DFT results

Task: estimate the RPBE//r2SCAN+rVV10 result for the removal of one surface atom as AlI3(g) on initially bare Al(110), after adsorbing 4.4 I per nm² (0.90 nm² cell) (remark: not checked against measurements; an upper bound).
Answer: ΔE_rem (minimum over sites found, any ligands supplied by the surface) 1.11 eV

Q: What does r2SCAN+rVV10 give for the removal of one surface atom as CuF(g) on initially bare Cu(111), after adsorbing 4.6 F per nm² (0.66 nm² cell) (remark: not checked against measurements; an upper bound)?
A: The ΔE_rem (minimum over sites found, any ligands supplied by the surface) is 4.50 eV.